Computed values

With DFT-r2SCAN, we obtain for La<sub>2</sub>SSe<sub>2</sub> [P-6m2] a volume of 34.9 Å³ per atom.
Calculations on ordered SnS<sub>0.5</sub>Se<sub>0.5</sub> [Pmn2<sub>1</sub>] (ε<sub>biax</sub> = +1% in the (010) plane) with DFT (LDA) yield an energy relative to the unstrained cell of 1.373 meV/atom and a mean in-plane stress, positive in tension of 0.878 GPa.
With AM05, we obtain for Mg<sub>3</sub>Hg<sub>4</sub>S<sub>2</sub>Se<sub>5</sub> [R3m] a volume of 27.4 Å³ per atom.
With BLYP, we obtain for CoZnTe<sub>2</sub> [P-4m2] (ε<sub>biax</sub> = +3% in the (001) plane) (remark: doubtful: the gap is so narrow that the bands may be crossed or inverted) a computed band gap of 0.14 eV.
Calculations on CsCNS [Pnma] (ε<sub>biax</sub> = -1% in the (001) plane) with DFT-PBEsol yield an electron effective mass of 0.92 electron masses.
Calculations on Sr2Hf7O16 [R-3] (-1.5% biaxial strain in the (0001) plane) with DFT-PBE yield a strain normal to the (0001) plane of 1.149 %.
Calculations on TiGe3O8 [Cmmm] (on the lattice of TiSi3O8) with DFT-PBEsol yield a lowest optical phonon at the zone centre (negative if imaginary) of -98.42 cm⁻¹ and a mean electronic relative permittivity of 4.725.
With vdW-DF2, we obtain for ordered MoS<sub>1.25</sub>Se<sub>0.75</sub> [Cm] (ε<sub>biax</sub> = -2.4% in the (100) plane) a volume of 20.8 Å³ per atom.
Calculations on HfTiSi<sub>2</sub>O<sub>8</sub> [Immm] with RPBE yield an electron effective mass of 0.79 electron masses.
Calculations on Cd<sub>2</sub>Zn<sub>2</sub>S<sub>3</sub>Se [P3m1] with DFT-PBE yield a hole mass (harmonic mean over directions) of 0.319 m_e, a shear modulus (Hill average) of 21.68 GPa, a Young's modulus (Hill average) of 57.72 GPa, an elastic constant C11 of 85.49 GPa and an elastic constant C12 of 44.04 GPa.
Calculations on anti-La2O3-type Mg<sub>3</sub>Sb<sub>2</sub> (ε<sub>biax</sub> = +0.5% in the (11-20) plane) with DFT-PBEsol (remark: without LO-TO splitting) yield a highest zone-center phonon of 244 cm⁻¹.
Calculations on Ca2ScVO6 [I4/m] (-1% biaxial strain in the (001) plane) with r²SCAN+rVV10 (remark: doubtful) yield a hole mass (harmonic mean over directions) of 0.730 m_e.